First-principles data

## Ba2 Ge3 Ni1 Pt4 in #115, neutral Ge monovacancy (4-fold site), 30-atom cell
PBEsol results
density of states within about 0.4 eV of the Fermi level: 0.708 states/eV per atom

## Ba2Au4Ga3Sb in C222, La substituting for Ba, 1 in 6
vdW-DF-cx results
remark: doubtful: it includes the strain energy of another functional's geometry
substitution energy: 0.1 eV

## AuBi2Sb in R-3m, (10-10) surface, 3.7 Å film
EV93 results
work function: 3.8 eV

## Mg4RhCu in I422, (100) surface, 12.6 Å film
rMS-RPBEl results
remark: doubtful: it includes the strain energy of another functional's geometry
surface energy: 1.3 J/m2

## Ir1 Ti1, (010) thin film, about 8 Å thick ({110} on the underlying tetragonal axes), with Pt for the outermost Ir
MS-PBEl results
work function: 4.2 eV

## KTaO3 in C2/m, neutral Li interstitial, 30-atom cell, from the pure elements
GAM results
remark: doubtful: it includes the strain energy of another functional's geometry
formation energy: 1.3 eV

## In1 Ir4 Sc5 in #123
HSE06 results
remark: doubtful: it includes the strain energy of another functional's geometry
formation energy: -1.1 eV/atom

## Rb3LuF6 in C2/m
HSE06 results
calculated band gap: 7.9 eV